Computed values

| compound | case | theory | remark | EB(In 3d) − ⟨EB(In 3d, defect-free film)⟩ [eV] |
|---|---|---|---|---|
| a-InGaZnO₄ at a low density of 4.75 g/cm³ | In atom (neighbours O at 2.09, 2.11, 2.12, 2.12 and 2.24 Å; nearest metal Zn at 2.98 Å), quenched structure 2, no defects | LAK ΔSCF on r²SCAN geometries | not checked against measurements; a learned potential made the glass | 0.03 |